Within r²SCAN, K2RuW3O12 (R-3m) is found to have a K-site Vzz of -0.137 ×10²¹ V/m², a ηQ(K) of 0.28, a size of the K NMR quadrupolar coupling CQ of 0.199 MHz, a maximum potassium nuclear quadrupole resonance (NQR) frequency of 0.101 MHz, a Ru-site Vzz of 18.9 ×10²¹ V/m² and a ηQ(Ru) of 0.10.
Cu2SnSe2S (No. 36) was studied in r²SCAN, where its per-atom electron population of the occupied Cu(3d) states equals 9.7, its band center ε_3d − EF of occupied Cu states equals -2.19 eV, its per-atom electron population of the occupied Sn(5s) states equals 1.4, its band center ε_5s − EF of occupied Sn states equals -8.69 eV, its per-atom electron population of the occupied Sn(5p) states equals 2.0 and its per-atom electron population of the occupied Se(4p) states equals 4.7.
the Ba-Mg-Cu compound BaMg3Cu (No. 221) was studied in r²SCAN, where its absorption cross section per particle volume (C_abs/V) for a small sphere immersed in water, 400 to 700 nm equals 17 μm²/μm³ and its absorption cross section per particle volume (C_abs/V) for a small sphere immersed in water, 700 to 1350 nm equals 5.4 μm²/μm³.
the Ti-Pd-In compound Ti4PdIn (No. 123) was studied in r²SCAN, where its maximum ρλ over the transport axes equals 26.8 ×10⁻¹⁶ Ω m².
Within r2SCAN+U shifted to the HSE06 gap, cesium aluminum vanadium fluoride (CsAlVF6) (No. 74) is found to have an index of refraction along a at a wavelength of 589 nm of 1.48, a refractive index at 589 nm for light polarized along b of 1.49 and a real part of the refractive index for E ∥ c at 589 nm of 1.48.
Within r²SCAN, Sr2Mn2O4Se (No. 62) is found to have a B0 of 76 GPa.
Within r²SCAN, FeGeSe (No. 14) is found to have an effective mass of electrons of 1.60 m_e.
BaPd2Ga3 (Cmcm) was studied in r²SCAN, where its shear modulus equals 33.5 GPa, its Young modulus equals 88.9 GPa, its transverse contraction ratio equals 0.33, its theoretical density equals 7.71 g/cm^3, its bulk modulus equals 84.2 GPa and its universal anisotropy factor AU equals 0.33.
Within r2SCAN+rVV10, C12H10Br2N2Zn (No. 2) is found to have an energy above hull (E_hull) of 202 meV per atom, a cohesive energy of 4.93 eV/atom and a theoretical density of 2.14 g/cm^3.
La2Ir4As3P (No. 115) was studied in r²SCAN, where its optical reflectivity R at 450 nm equals 41 %, its optical reflectivity R at 550 nm equals 46 %, its optical reflectivity R at 633 nm equals 48 % and its optical reflectivity R at 650 nm equals 47 %.
Within r2SCAN+U, CrGeWO6 (No. 102) is found to have a nearest-neighbour Ge–O distance of 1.89 Å, a nearest-neighbour W–O distance of 1.94 Å and a nearest-neighbour Cr–O distance of 1.97 Å.
strontium bismuth copper oxide (Sr2BiCu3O6) (No. 123) was studied in r²SCAN, where its mean atomic volume equals 14.2 Å³/atom.
Within r²SCAN, SrIr2Al2 (I4/mmm) is found to have an absorption cross section per particle volume (C_abs/V) for a small sphere immersed in water, 400 to 700 nm of 14 μm²/μm³ and an absorption cross section per particle volume (C_abs/V) for a small sphere immersed in water, 700 to 1350 nm of 5.8 μm²/μm³.
Tm2SiI2 (R-3m) was studied in r2SCAN+rVV10, where its nearest-neighbour Tm–Si distance equals 2.83 Å and its nearest-neighbour Tm–I distance equals 3.10 Å.
Within r2SCAN+rVV10, C12H10Cl3N2Sb (No. 2) is found to have a calculated spin-orbit-corrected direct band-gap energy of 2.01 eV.
Within r²SCAN, the Y-Mg-Al compound YMgAl3 (No. 63) is found to have an average Bader volume per Y atom of 16.6 Å3, an average Bader volume per Mg atom of 7.6 Å3 and an average Bader volume per Al atom of 26.3 Å3.
the Ti-Nb-V-Mo compound TiNbVMo (No. 216) was studied in r²SCAN, where its B0 equals 165 GPa.
Within r²SCAN, lanthanum platinum zinc germanide (La2Pt4Zn3Ge) (No. 115) is found to have an unscreened free-electron (Drude) plasma energy of 4.16 eV, a smallest principal Drude plasma energy ħω_p of 2.55 eV, an energy of the lowest-lying plasmon of 12.07 eV, a −Re(ε)/Im(ε) at a wavelength of 633 nm of 0.19, a fraction of incident sunlight absorbed by an opaque specimen of 41 % and a VLT (10 nm film) of 29 %.
Within r²SCAN, potassium indium chromium oxide (KInCr2O8) (No. 148) is found to have a per-atom electron population of the occupied K(3p) states of 6.0, a centroid of the occupied K 3p PDOS (E_VBM = 0) of -10.70 eV, a per-atom electron population of the occupied In(5s) states of 0.5, a centroid of the occupied In 5s PDOS (E_VBM = 0) of -5.14 eV, a per-atom electron population of the occupied In(5p) states of 0.6 and a centroid of the occupied In 5p PDOS (E_VBM = 0) of -3.61 eV.
Na3PuS4 (P2/c) was studied in r²SCAN, where its net magnetization equals 0.38 μB per atom.
Within r²SCAN, Ba5In6 (P-6m2) is found to have a stiffness matrix element C11 of 48.0 GPa, a stiffness matrix element C12 of 16.2 GPa, a stiffness matrix element C13 of 14.5 GPa, a stiffness matrix element C33 of 56.9 GPa and a stiffness matrix element C44 of 10.3 GPa.
Within r²SCAN, MoPt6Ga (P4/mmm) is found to have a per-atom electron population of the occupied Ga(4p) states of 2.2 and a band center ε_4p − EF of occupied Ga states of -5.13 eV.
the Ce-Zn compound CeZn5 (No. 191) was studied in r²SCAN, where its optical reflectivity R at 450 nm equals 53 %, its optical reflectivity R at 550 nm equals 58 %, its optical reflectivity R at 633 nm equals 59 % and its optical reflectivity R at 650 nm equals 60 %.
Within r2SCAN+rVV10, Yb(OH)2Cl (No. 62) is found to have a per-atom electron population of the occupied Yb(5d) states of 1.2, a centroid of the occupied Yb 5d PDOS (E_VBM = 0) of -3.11 eV, a per-atom electron population of the occupied Yb(4f) states of 13, a centroid of the occupied Yb 4f PDOS (E_VBM = 0) of -1.51 eV, a per-atom electron population of the occupied O(2p) states of 5.0 and a centroid of the occupied O 2p PDOS (E_VBM = 0) of -3.05 eV.
Within r2SCAN+U, sodium barium plutonium chloride (NaBaPuCl6) (No. 163) is found to have a per-atom electron population of the occupied Ba(5p) states of 6.0, a centroid of the occupied Ba 5p PDOS (E_VBM = 0) of -12.18 eV, a per-atom electron population of the occupied Pu(6d) states of 1.8, a per-atom electron population of the occupied Pu(5f) states of 5.2, a centroid of the occupied Pu 5f PDOS (E_VBM = 0) of -0.54 eV and a per-atom electron population of the occupied Cl(3p) states of 5.6.
thallium actinium bismuth sulfide (Tl2AcBiS4) (No. 10) was studied in r2SCAN+rVV10, where its average Bader volume per Tl atom equals 31.1 Å3, its average Bader volume per Bi atom equals 22.9 Å3, its average Bader volume per Ac atom equals 24.4 Å3 and its average Bader volume per S atom equals 30.3 Å3.
Within r2SCAN+U, lithium nickel ruthenium oxide (Li4NiRuO6) (No. 5) is found to have a nearest-neighbour Ni–O distance of 1.92 Å, a nearest-neighbour Ru–O distance of 1.92 Å and a nearest-neighbour Li–O distance of 2.03 Å.
BaSrAg2S2F2 (No. 99) was studied in r²SCAN, where its average Ag Bader charge equals 0.30 e, its average Ba Bader charge equals 1.59 e, its average Sr Bader charge equals 1.65 e, its average S Bader charge equals -1.07 e and its average F Bader charge equals -0.86 e.
Within r²SCAN, yttrium scandium indium sulfide (Y2ScInS6) (No. 146) is found to have a size of the In NMR quadrupolar coupling CQ of 34.7 MHz and a maximum indium nuclear quadrupole resonance (NQR) frequency of 5.78 MHz.
the W-Pt compound WPt2 (No. 139) was studied in r²SCAN, where its unscreened free-electron (Drude) plasma energy equals 6.89 eV, its smallest principal Drude plasma energy ħω_p equals 4.82 eV, its energy of the lowest-lying plasmon equals 13.75 eV, its −Re(ε)/Im(ε) at a wavelength of 633 nm equals 0.51, its fraction of incident sunlight absorbed by an opaque specimen equals 30 % and its VLT (10 nm film) equals 19 %.
Ba2LuNbO6 (Fm-3m) was studied in r²SCAN, where its B0 equals 154 GPa.
Within r²SCAN, Ti3Mn2Si3 (Cmcm) is found to have a Ti 3d partial density of states at the Fermi level per eV per Ti atom of 0.99, a Mn 3d partial density of states at the Fermi level per eV per Mn atom of 0.88 and a Si 3p partial density of states at the Fermi level per eV per Si atom of 0.14.